At the vdW-DF-cx level, Bi₂InTe₄ (space group R-3m) shows a formation energy per atom of -0.2 eV atom⁻¹.
According to DFT (r2SCAN), La4Nd4O7S4 (space group Cm) (remark: 4f moments left out) has a net magnetization of 0.0 μ_B/atom.
At the DFT (r2SCAN) level, TaCoIr (space group P6₃/mmc) shows a ΔE for the lowest-energy site swap of two unlike atoms of 0.65 eV.
According to DFT (r2SCAN), the (201) face of Sc₄S₃ (space group Cmmm) (remark: on (201), with the saddle 0.09 eV below the gas) has a NH₃ dissociation barrier starting from the gas-phase molecule at the r2SCAN level of 0.00 eV.